## (0001) face of wurtzite-structure ZnO after hydroxylation, carrying 5.6 OH bridges per nm², surface Zn atom (bonded to 4 O, and to N of the adsorbate; 1.1 Å below the adsorbate-free surface's top heavy atom) beside the adsorbed product of the step O-H* + Sn(iPr)(NMe2)3 → O-Sn(iPr)(NMe2)2* + HNMe2, areal coverage of 0.92 per square nanometer
r2SCAN ΔSCF on r2SCAN+rVV10 geometries results
remark: its lab check passed, but had no case like this; the slab has an unscreened polarization field; the slab's own field lowers the top's lines by roughly 0.2 eV against the substrate's; its calibration, in a metal, may not carry over; the product may have lower forms
Zn 2p3/2 binding energy (referenced to the vacuum level of the adsorbate-free surface, calibrated to one measured line): 1023.98 eV